Calculated properties

MgZn5S2Se4 (Cm), neutral vacancy on the zinc sublattice (site 1 of 5), 24-atom supercell, referenced to the pure elements; DFT (r2SCAN); defect formation energy 3.9 eV
Nb2CuZn3 (10-10) surface (P63/mmc), 8.7 Å slab; DFT (r2SCAN); surface energy 2.0 J/m²
Ba2SrCd6N6 (P-31m); N12; V/N 17 Å³/atom
scheelite-type YVO4, iridium-for-vanadium substitution, doped with 25% iridium; DFT (PBEsol); total spin moment m_s of the cell 2 μ_B; largest local spin magnetic moment μ_spin 0.823 μ_B
Cs2CaClI3 (010) surface (Immm), 9.1 Å slab; vdW-DF-C09 (remark: doubtful: it includes the strain energy of another functional's geometry); surface energy 0.3 J/m²
Ti2WMoC4 (R3m), (11-20) surface, 7.6 Å film; r2SCAN+rVV10+SOC (remark: doubtful: it includes the strain energy of another functional's geometry); surface energy 3.3 J/m²
CaCu2As2 (P4/nmm); hybrid DFT (HSE06) (remark: doubtful: it includes the strain energy of another functional's geometry); formation energy per atom -0.6 eV/atom
Cs2Zn3Cd5P2As4 (Fmm2); WC (remark: doubtful: it includes the strain energy of another functional's geometry); formation energy per atom -0.2 eV/atom
CuAgZnBr4 (P222); PET-OMat-S+D3(BJ) (machine-learned potential); V/N 27 Å³/atom
Ca2Pd4AgSb3 (P-4m2); DFT (r2SCAN); lattice constant a 4.500 Å; cell parameter along the c axis 10.81 Å
InPd2SbBi (C2/m); SOGGA; V/N 22 Å³/atom
In2GaTe3 (110) surface (I4/mmm), 9.1 Å slab; DFT (PBEsol); surface energy 0.3 J/m²
Sc3AsTe3 (P21/m); DFT (r2SCAN); computed E_g 0.0 eV
CsKRb2Ca4As4 (I4mm); hybrid DFT (HSE06); ρ_calc 3.137 g/cm^3; mean nearest-neighbour distance 3.148 Å; lattice constant a 7.298 Å; cell parameter along the c axis 15.96 Å; mean bond length at the Cs site for 14-fold coordination 4.030 Å; mean bond length at the K site for 14-fold coordination 4.002 Å
La2NiCuO6, (11-20)-cut slab, with a thickness of about 11 Å; DFT (r2SCAN); D(E) averaged from about 0.2 eV below to about 0.2 eV above E_F 0.242 states/eV per atom
InGa4Sb5 (I-4); HISS+SOC; computed E_g 0.7 eV